Simulation summary

[DFT-r2SCAN] HfSc₃ in No. 44: Sc 3d PDOS per atom integrated over occupied states = 1.8, centre of gravity of the occupied Sc 3d states with respect to the Fermi energy = -0.96 eV, Hf 5d PDOS per atom integrated over occupied states = 3.2, centre of gravity of the occupied Hf 5d states with respect to the Fermi energy = -1.06 eV
[DFT-r2SCAN] InCu₂Sr₆ in No. 71: Cu 3d PDOS per atom integrated over occupied states = 9.9, centre of gravity of the occupied Cu 3d states with respect to the Fermi energy = -2.87 eV, In 5s PDOS per atom integrated over occupied states = 1.7, centre of gravity of the occupied In 5s states with respect to the Fermi energy = -4.93 eV, In 5p PDOS per atom integrated over occupied states = 3.6, centre of gravity of the occupied In 5p states with respect to the Fermi energy = -0.84 eV
[r2SCAN+rVV10] SnZnRbCl₅ in No. 15: Rb 4p PDOS per atom integrated over occupied states = 6.0, VBM-referenced center of mass of the occupied Rb 4p partial DOS = -9.98 eV, Zn 3d PDOS per atom integrated over occupied states = 10, VBM-referenced center of mass of the occupied Zn 3d partial DOS = -6.39 eV, Sn 5s PDOS per atom integrated over occupied states = 2.0, VBM-referenced center of mass of the occupied Sn 5s partial DOS = -4.71 eV
[DFT-r2SCAN] Al₂In₂Y₃ in No. 12: Y 4d PDOS per atom integrated over occupied states = 2.1, centre of gravity of the occupied Y 4d states with respect to the Fermi energy = -1.68 eV, In 5s PDOS per atom integrated over occupied states = 1.1, centre of gravity of the occupied In 5s states with respect to the Fermi energy = -5.74 eV, In 5p PDOS per atom integrated over occupied states = 2.3, centre of gravity of the occupied In 5p states with respect to the Fermi energy = -2.02 eV
[r2SCAN+rVV10] In₂HgTe₃Se in No. 1: Hg 5d PDOS per atom integrated over occupied states = 10, VBM-referenced center of mass of the occupied Hg 5d partial DOS = -6.74 eV, In 5s PDOS per atom integrated over occupied states = 1.1, VBM-referenced center of mass of the occupied In 5s partial DOS = -5.93 eV, In 5p PDOS per atom integrated over occupied states = 1.7, Te 5s PDOS per atom integrated over occupied states = 1.8
[DFT-r2SCAN] SnAu₆Ag₂ in No. 12: Ag 4d PDOS per atom integrated over occupied states = 9.9, centre of gravity of the occupied Ag 4d states with respect to the Fermi energy = -4.55 eV, Au 5d PDOS per atom integrated over occupied states = 9.8, centre of gravity of the occupied Au 5d states with respect to the Fermi energy = -4.45 eV, Sn 5s PDOS per atom integrated over occupied states = 1.7, centre of gravity of the occupied Sn 5s states with respect to the Fermi energy = -7.46 eV
[DFT-r2SCAN] PdSiSb in No. 14: Sb 5p PDOS per atom integrated over occupied states = 3.2, centre of gravity of the occupied Sb 5p states with respect to the Fermi energy = -3.31 eV
[DFT-r2SCAN] MgAuSe₂O₆ in No. 12: Au 5d PDOS per atom integrated over occupied states = 9.2, VBM-referenced center of mass of the occupied Au 5d partial DOS = -3.63 eV, Se 4p PDOS per atom integrated over occupied states = 2.1, VBM-referenced center of mass of the occupied Se 4p partial DOS = -5.91 eV, O 2p PDOS per atom integrated over occupied states = 4.9, VBM-referenced center of mass of the occupied O 2p partial DOS = -3.89 eV
[DFT-r2SCAN] YGd₂N₃ in No. 164: Gd 5d PDOS per atom integrated over occupied states = 1.4, centre of gravity of the occupied Gd 5d states with respect to the Fermi energy = -2.23 eV, Gd 4f PDOS per atom integrated over occupied states = 7.0, centre of gravity of the occupied Gd 4f states with respect to the Fermi energy = -3.69 eV, Y 4d PDOS per atom integrated over occupied states = 1.4, centre of gravity of the occupied Y 4d states with respect to the Fermi energy = -2.21 eV
[r2SCAN+rVV10] BiMg₃Sb in No. 2: Bi 6s PDOS per atom integrated over occupied states = 1.8, VBM-referenced center of mass of the occupied Bi 6s partial DOS = -10.71 eV, Bi 6p PDOS per atom integrated over occupied states = 4.9, VBM-referenced center of mass of the occupied Bi 6p partial DOS = -2.07 eV, Sb 5s PDOS per atom integrated over occupied states = 1.8, VBM-referenced center of mass of the occupied Sb 5s partial DOS = -9.25 eV
[r2SCAN+rVV10] C₁₇H₉ClN₂O₂ in No. 2: N 2p PDOS per atom integrated over occupied states = 3.6, VBM-referenced center of mass of the occupied N 2p partial DOS = -4.51 eV, Cl 3p PDOS per atom integrated over occupied states = 5.1, VBM-referenced center of mass of the occupied Cl 3p partial DOS = -3.11 eV
[DFT-r2SCAN] Cs₂H₂P₂O₇ in No. 15: Cs 5p PDOS per atom integrated over occupied states = 6.0, VBM-referenced center of mass of the occupied Cs 5p partial DOS = -5.81 eV, H 1s PDOS per atom integrated over occupied states = 0.4, VBM-referenced center of mass of the occupied H 1s partial DOS = -7.30 eV, P 3p PDOS per atom integrated over occupied states = 1.1, VBM-referenced center of mass of the occupied P 3p partial DOS = -4.96 eV